According to HSE06, Sn2Pt2S7Te (space group Cm, #8) (remark: without LO-TO splitting) has a top optical phonon of 345 cm-1. According to PET-OMAD-S (machine-learned potential), MgHf3N4 (space group Pm-3m, #221) (+3.6% shear strain between [001] and [110]) has an energy relative to the unstrained cell of 7.177 meV/atom and a shear stress of 5.796 GPa. According to r²SCAN, CaSnTe2 (space group P4/mmm, #123) has a lowest optical phonon at the zone centre (negative if imaginary) of -40.68 cm⁻¹. According to GGA-PBEsol, Ba3V2O8 (space group R-3m) (at 12 GPa) (remark: without LO-TO splitting) has a top optical phonon of 911 cm-1. At the GGA-PBEsol level, Pb2Ge3 (space group Imma, #74) shows a lowest optical phonon at the zone centre (negative if imaginary) of 10.35 cm⁻¹. At the GGA-PBEsol level, YLu3Ni4Sb4 (space group P-43m, #215) shows a volume of 19.9 Å³/atom. According to HSE06, nickel monosilicide (NiSi) (space group P213, #198) (on the lattice of NiGe) has a lowest optical phonon at the zone centre (negative if imaginary) of 80.91 cm⁻¹. At the WC level, CsRbTe (space group F-43m, #216) shows a mean electron mass of 0.31 m_e. According to GGA-PBEsol, Ag2SnSb (space group R-3m, #166) has a resistivity times mean free path, ρλ (in the basal plane) of 11.49 10⁻¹⁶ Ω m² and a resistivity times mean free path, ρλ (along c) of 8.285 10⁻¹⁶ Ω m². According to GGA-PBEsol, Cs4Na2Li2TeSe3 (space group Fmm2, #42) (at 6 GPa) has a lowest optical phonon at the zone centre (negative if imaginary) of 51.35 cm⁻¹. At the vdW-DF-cx level, LaSbO4 (space group Cmmm) shows a mean electron mass of 0.34 m_e. At the r²SCAN+SOC level, Cs4TlICl4 (space group I4/m, #87) shows an energy of mixing from Cs4TlCl5 and Cs4TlI5 in the I4 structure of 11.86 meV/atom. According to PET-OMat-S (machine-learned potential), Ti3Mo2Co (space group P4/mmm, #123) (remark: without LO-TO splitting) has a top optical phonon of 274 cm-1. At the evGW@r²SCAN level, aluminum nitride (AlN) (space group F-43m, #216) shows a calculated band gap of 5.58 eV. In the lab, it shows a band gap of 5.34 eV (zinc blende, indirect). At the GGA-PBEsol level, Nb2MoW (space group Imm2, #44) shows a volume of 16.3 Å³/atom. According to GW (G0W0@PBE), Al3In2P4Sb (space group P1, #1) has a calculated band gap of 2.02 eV.